First-principles data

r2SCAN+rVV10 run on Cd2As3I (C2/c) finished: conduction-band density of states effective mass = 0.49 m_0, effective electron mass mn* in the direction of lowest mass = 0.21 m_0, heaviest principal electron mass = 0.63 m_0, CB to CB+1 separation ΔE at the CBM k-point = 1.09 eV, density of states effective mass of holes mdh = 1.01 m_0, smallest principal effective mass of holes = 0.41 m_0
r2SCAN+rVV10 run on RhOCl (Pmmn, no. 59) finished: conduction-band density of states effective mass = 2.30 m_0, effective electron mass mn* in the direction of lowest mass = 0.34 m_0, heaviest principal electron mass = 5.31 m_0, CB to CB+1 separation ΔE at the CBM k-point = 0.32 eV, density of states effective mass of holes mdh = 0.82 m_0, smallest principal effective mass of holes = 0.15 m_0